Computed values

r2SCAN predicts that K6O(AsO4)Cl [F-43m, #216] has an average Bader volume per K atom of 22.9 Å³, an average Bader volume per As atom of 8.3 Å³, an average Bader volume per O atom of 20.3 Å³ and an average Bader volume per Cl atom of 50.4 Å³.
r2SCAN predicts that TiNb6V [Cmmm, #65] has an average Bader volume per Ti atom of 12.1 Å³, an average Bader volume per Nb atom of 18.9 Å³ and an average Bader volume per V atom of 14.5 Å³.
r2SCAN gives Y4AlSiO8N [P21/c] an average Bader volume per Y atom of 12.8 Å³, an average Bader volume per Al atom of 3.6 Å³, an average Bader volume per Si atom of 2.9 Å³, an average Bader volume per O atom of 15.9 Å³ and an average Bader volume per N atom of 17.3 Å³.
r²SCAN+rVV10 gives Cs3LaCl6 [C2/c, #15] an average Bader volume per Cs atom of 38.5 Å³, an average Bader volume per La atom of 20.6 Å³ and an average Bader volume per Cl atom of 36.1 Å³.
r2SCAN gives PdPt5Sn2 [Pbam, #55] an average Bader volume per Pd atom of 15.1 Å³, an average Bader volume per Pt atom of 17.4 Å³ and an average Bader volume per Sn atom of 13.8 Å³.
r²SCAN+U+rVV10 predicts that TlHgVCl4 [P2_1/m, #11] has an average Bader volume per Tl atom of 32.5 Å³, an average Bader volume per Hg atom of 37.2 Å³, an average Bader volume per V atom of 10.9 Å³ and an average Bader volume per Cl atom of 32.2 Å³.
r2SCAN gives LaIn2 [P6/mmm, #191] an average Bader volume per La atom of 25.7 Å³ and an average Bader volume per In atom of 29.6 Å³.
r²SCAN+rVV10 predicts that K3Na3SrI8 [R-3m, #166] has an average Bader volume per K atom of 22.5 Å³, an average Bader volume per Na atom of 10.4 Å³, an average Bader volume per Sr atom of 20.4 Å³ and an average Bader volume per I atom of 58.7 Å³.
r2SCAN gives Ta2CrSi6 [C222, #21] an average Bader volume per Ta atom of 13.6 Å³, an average Bader volume per Cr atom of 10.7 Å³ and an average Bader volume per Si atom of 14.2 Å³.
r2SCAN predicts that VFeSi [Pnma, #62] has an average Bader volume per V atom of 10.4 Å³, an average Bader volume per Fe atom of 12.0 Å³ and an average Bader volume per Si atom of 14.8 Å³.
r²SCAN+U predicts that Na3Tl3PuI8 [R-3m, #166] has an average Bader volume per Na atom of 10.7 Å³, an average Bader volume per Tl atom of 34.6 Å³, an average Bader volume per Pu atom of 26.5 Å³ and an average Bader volume per I atom of 54.7 Å³.
r²SCAN+rVV10 predicts that RbGaAl2I8 [P-3, #147] has an average Bader volume per Rb atom of 35.2 Å³, an average Bader volume per Ga atom of 24.1 Å³, an average Bader volume per Al atom of 6.8 Å³ and an average Bader volume per I atom of 53.1 Å³.
r2SCAN predicts that ZrNbO4 [I4_1md, #109] has an average Bader volume per Zr atom of 10.3 Å³, an average Bader volume per Nb atom of 10.3 Å³ and an average Bader volume per O atom of 13.5 Å³.
r2SCAN gives Ti2Nb4Si3C3 [C2/c, #15] an average Bader volume per Ti atom of 8.9 Å³, an average Bader volume per Nb atom of 12.9 Å³, an average Bader volume per Si atom of 19.0 Å³ and an average Bader volume per C atom of 11.7 Å³.
r²SCAN+U predicts that Ba2MnO3 [C2/c] has an average Bader volume per Ba atom of 23.9 Å³, an average Bader volume per Mn atom of 11.8 Å³ and an average Bader volume per O atom of 15.8 Å³.
r2SCAN gives Li4(BH4)(NH2)3 [I213] an average Bader volume per Li atom of 3.3 Å³, an average Bader volume per B atom of 3.6 Å³, an average Bader volume per N atom of 19.6 Å³ and an average Bader volume per H atom of 6.8 Å³.